With DFT (PBEsol), we obtain for Ni2Ga2Sn (space group P-3m1) ((0001)-plane biaxial strain: -4.5%) a density of states within about 0.2 eV of the Fermi level of 0.284 states/eV per atom, an energy relative to the unstrained cell of 42.23 meV/atom and a mean in-plane stress, positive in tension of -9.911 GPa.
With rVV10, we obtain for ZrTaS4 (space group Cm) a density of states within about 0.2 eV of the Fermi level of 0.890 states/eV per atom, a shear modulus (Hill average) of 19.97 GPa, a Young's modulus (Hill average) of 52.45 GPa and a Poisson's ratio (Hill average) of 0.313.
Calculations on HfNb5Pd2 (space group Immm) (+2% biaxial strain in the (100) plane, other dimensions held) with DFT (r2SCAN) yield a density of states within about 0.2 eV of the Fermi level of 1.075 states/eV per atom, an energy relative to the unstrained cell of 15.41 meV/atom and a mean in-plane stress, positive in tension of 6.675 GPa.
With DFT (r2SCAN), we obtain for SrAu2Sn2 (space group I4/mmm) (lattice fixed to that of SrAu2Al2) a density of states within about 0.2 eV of the Fermi level of 0.348 states/eV per atom, a Drude plasma energy (mean over directions) of 6.436 eV, a Drude plasma energy (in the basal plane) of 6.974 eV, a resistivity times mean free path, ρλ (mean over directions) of 12.30 10⁻¹⁶ Ω m², a resistivity times mean free path, ρλ (in the basal plane) of 10.59 10⁻¹⁶ Ω m² and a resistivity times mean free path, ρλ (along c) of 18.15 10⁻¹⁶ Ω m².
Calculations on CaPdAg4 (space group F-43m) ((111)-plane biaxial strain: +1%) with DFT (r2SCAN) yield a density of states within about 0.2 eV of the Fermi level of 0.265 states/eV per atom, an energy relative to the unstrained cell of 1.585 meV/atom and a mean in-plane stress, positive in tension of 1.308 GPa.
Calculations on ScTaC2 (space group R-3m) with HSE12 yield a density of states within about 0.2 eV of the Fermi level of 0.087 states/eV per atom.
With r2SCAN+D3(BJ)-ATM, we obtain for Nb2Ta2CN3 (space group Pm) a density of states within about 0.2 eV of the Fermi level of 0.402 states/eV per atom.
With MS0, we obtain for Zr2NbC3 (space group I4/mmm) a density of states within about 0.2 eV of the Fermi level of 0.238 states/eV per atom.